Simulation summary

Within r2SCAN+rVV10, trigonal TiNb₂CN₂ in P3m1 (remark: doubtful: the cells may be in different spin or electronic states, so their differences needn't come from the stated change) is found to have an electronic DOS in a window of about ±0.2 eV centered on the Fermi energy of 0.436 states/eV per atom.

trigonal PtAg₂CuAl₄ in P3m1 was studied in MS2, where its electronic DOS in a window of about ±0.2 eV centered on the Fermi energy equals 0.182 states/eV per atom.

Within HSE, tetragonal BaGa₃Mg in I4mm is found to have an electronic DOS in a window of about ±0.2 eV centered on the Fermi energy of 0.340 states/eV per atom.

Within HSE, hexagonal TaPdSi in P6̄2m (on the lattice of ZrPdSi) is found to have an electronic DOS in a window of about ±0.2 eV centered on the Fermi energy of 0.707 states/eV per atom.

Sc4In2AsTe in Cmmm was studied in LDA, where its electronic DOS in a window of about ±0.2 eV centered on the Fermi energy equals 0.697 states/eV per atom.

Within GGA-PBEsol, rhombohedral SrNiCuZn in R3m is found to have an electronic DOS in a window of about ±0.2 eV centered on the Fermi energy of 0.514 states/eV per atom and an average vF of 4.990 10⁵ m/s.

Within HISS+SOC, hexagonal ScPtGa in P6₃/mmc (on the lattice of TiPtGa) is found to have an electronic DOS in a window of about ±0.2 eV centered on the Fermi energy of 0.226 states/eV per atom.

tetragonal Mo₂WAl in P4/mmm was studied in r²SCAN, where its electronic DOS in a window of about ±0.2 eV centered on the Fermi energy equals 0.838 states/eV per atom, its average vF equals 3.496 10⁵ m/s, its Hill shear modulus equals 85.93 GPa, its polycrystalline Young's modulus (Hill) equals 229.8 GPa, its elastic tensor component C11 equals 313.8 GPa and its elastic tensor component C12 equals 192.7 GPa.

tetragonal NbPt₃ in P4/mmm was studied in HSE, where its electronic DOS in a window of about ±0.2 eV centered on the Fermi energy equals 0.619 states/eV per atom, its average vF equals 6.594 10⁵ m/s, its Hill shear modulus equals 94.00 GPa, its polycrystalline Young's modulus (Hill) equals 251.0 GPa, its elastic tensor component C11 equals 404.2 GPa and its elastic tensor component C12 equals 164.2 GPa.

Within AM05, orthorhombic La₂Sc₃P₄As in Imm2 (+1.6% biaxial strain in the (010) plane) is found to have an electronic DOS in a window of about ±0.2 eV centered on the Fermi energy of 0.126 states/eV per atom.

Within LDA, cubic TaWMoRu in F4̄3m is found to have an electronic DOS in a window of about ±0.2 eV centered on the Fermi energy of 0.752 states/eV per atom, an average vF of 4.147 10⁵ m/s, a Hill shear modulus of 122.2 GPa, a polycrystalline Young's modulus (Hill) of 322.8 GPa, an elastic tensor component C11 of 469.2 GPa and an elastic tensor component C12 of 214.9 GPa.

tetragonal BaAg₃Ga in I4mm was studied in LDA (VWN), where its electronic DOS in a window of about ±0.2 eV centered on the Fermi energy equals 0.513 states/eV per atom.

Pd3AgCu2 in P-3m1 (+3.6% shear strain between [11-20] and [0001]) was studied in r²SCAN, where its electronic DOS in a window of about ±0.2 eV centered on the Fermi energy equals 0.446 states/eV per atom, its E(ε) − E(0) equals 2.546 meV atom⁻¹ and its shearing stress equals 1.647 GPa.

CrSi2-type tantalum digermanide (at 20 GPa) was studied in HSE, where its electronic DOS in a window of about ±0.2 eV centered on the Fermi energy equals 0.294 states/eV per atom.

Within r2SCAN-L, hexagonal ZnMoN₂ in P6₃mc (+3% biaxial strain in the (10-10) plane) is found to have an electronic DOS in a window of about ±0.2 eV centered on the Fermi energy of 0.039 states/eV per atom.

monoclinic TiVS₄ in P2/m (on the lattice of HfVS4) was studied in LDA, where its electronic DOS in a window of about ±0.2 eV centered on the Fermi energy equals 0.680 states/eV per atom, its spin polarisation near the Fermi level equals 78.86 % and its max. atomic spin moment ms equals 0.960 Bohr magnetons.